Computed values

[r2SCAN ΔSCF on r2SCAN+rVV10 geometries] bare monoclinic ZrO2(-111), Se atom (in HSe; bonded to H, and to 2 Zr of the surface) of reacted H2Se (split into HSe (on Zr) and H (on O)), coverage 0.75 per nm² (remark: its lab check passed, but had no case like this; its calibration, in a metal, may not carry over; other products may be lower): EB(Se 3d5/2) (adsorbate-free surface E_vac = 0, calibrated to one experimental line) = 59.25 eV